Calculated properties

* orthorhombic La2 O5 V1 (P2_12_12_1): r2SCAN+U ΔEf -3.35 eV/atom
* tetragonal Ba2 Bi1 Ge2 (P4/mbm): r2SCAN meta-GGA ΔEf -0.69 eV/atom
* CoAl2TiO6 (R3): r2SCAN+U ΔEf -2.91 eV/atom
* LaGeNbSe5 (P-1): r2SCAN+rVV10 ΔEf -1.14 eV/atom
* monoclinic Nb3 P4 (Cm): r2SCAN+rVV10 ΔEf -0.96 eV/atom
* Bi2Cu2Se5 (R-3m): r2SCAN+rVV10 ΔEf -0.31 eV/atom
* tetragonal Cr3 Mn2 (P-42_1m): r2SCAN+rVV10 ΔEf 0.15 eV/atom
* orthorhombic Cu4 O5 Pd1 (Cccm): HSE06 hybrid DFT ΔEf -0.69 eV/atom
* K2Nd2OTe2 (I4/mmm): r2SCAN meta-GGA ΔEf -1.79 eV/atom
* trigonal Li1 Mn1 Pb1 S5 Ta2 (P3m1): r2SCAN meta-GGA ΔEf -1.16 eV/atom
* triclinic Ba1 Cl2 F7 (P1): r2SCAN meta-GGA ΔEf -1.72 eV/atom
* orthorhombic Sc7 Si3 (Pnma): r2SCAN meta-GGA ΔEf -0.58 eV/atom
* Al2ZrS5 (R3m): r2SCAN+rVV10 ΔEf -1.44 eV/atom
* monoclinic Mo1 Ni4 P1 (P2_1/m): r2SCAN meta-GGA ΔEf -0.27 eV/atom
* orthorhombic As4 Ba1 Pd1 Ti2 (Pbcm): r2SCAN meta-GGA ΔEf -0.93 eV/atom
* tetragonal F6 N1 O6 P1 Zr2 (I4_1md): HSEsol ΔEf -2.70 eV/atom